Computed values

When BaCaTi2O6 [P4/mmm] is calculated with r²SCAN, the electron band mass is 0.62 m0.

When B4AlNAs4 [R3m] is calculated with GFN1-xTB (tight binding), the electron band mass is 0.36 m0.

When WMoS4 [Cm] (-3.6% biaxial strain in the (100) plane) is calculated with GGA-PBE (remark: doubtful), the electron band mass is 0.50 m0.

When MgTe (magnesium telluride) [P6_3mc] (at 4.5 GPa) is calculated with PBE+D3(BJ), the electron band mass is 0.18 m0.

When LiScO2 [P-6m2] is calculated with GGA-PBE (remark: doubtful), the electron band mass is 0.89 m0.

We ran DFT-LDA on MoWSSe3 [P3m1] (remark: doubtful) and found that its electron band mass is 0.57 m0.

We ran DFT-LDA on spinel cadmium indium oxide [Fd-3m] and found that its electron band mass is 0.16 m0.

When SnSi2C3 [P63mc] is calculated with GLLB-SC, the electron band mass is 0.65 m0.

We ran DFT-LDA on BaCaOSe [P4/mmm] (at 1.5 GPa) and found that its electron band mass is 0.38 m0.

We ran DFT-LDA on SrGeCO [P3m1] and found that its electron band mass is 0.18 m0.

We ran PBE+D3(BJ) on In2GaAlAs2P2 [Pmm2] (+4.5% shear strain between [100] and [010]) and found that its electron band mass is 0.09 m0.

When Ag2TaNbO6 [R3] is calculated with GGA-PBEsol, the electron band mass is 0.59 m0.

We ran r²SCAN on Ba2InNbO6 (barium indium niobate) [P4/mmm] (biaxially strained by +1% in the (001) plane) (remark: doubtful) and found that its electron band mass is 0.47 m0.

We ran rev-vdW-DF2 on beta-CdH2O2 (+4.5% strain along the [11-20] axis, no transverse cell relaxation) and found that its electron band mass is 0.31 m0.

We ran LDA (VWN) on AgAu3O2 [R-3m] and found that its electron band mass is 0.76 m0.

We ran GGA-PBEsol on a 2D sheet of SnPtS2Se2 and found that its electron band mass is 0.48 m0.